Task: estimate the WC result for a free-standing 2D crystal of tetragonal BiTi in No. 129 (1 layer).
Answer: density of states within about 0.2 eV of the Fermi level 0.810 states/eV per atom

Task: estimate the MS0 result for the (001) face of orthorhombic Au2PdHf in No. 59 (15.0 Å film).
Answer: work function 4.66 eV